First-principles data

Within r²SCAN, an interstitial O2 molecule in amorphous InGaZnO4 of low density (4.75 g/cm³) (at a site beside a void where it rests at charge 0 as a triplet O2 molecule, with O bonded to Zn at 2.42 Å, and O bonded to no metal) (remark: a learned potential made the glass; not checked against measurements, and a related check on crystals missed; one site in one model) is found to have a (0/2-) defect level below the bottom of the conduction band of 0.22 eV.

chlorine incorporated in place of oxygen in an amorphous Ga-Zn-O network (Ga-to-Zn ratio of 1 to 2) (at the oxygen site bound to gallium at 1.86 and 1.88 Å and to zinc at 1.96 Å before defect formation) was studied in HSE06 (relaxed in HSE06) (remark: a learned potential made the glass; not checked against measurements; one site in one model; includes a lasting rearrangement of the glass), where its (1+/1-) defect level below the bottom of the conduction band equals -0.36 eV.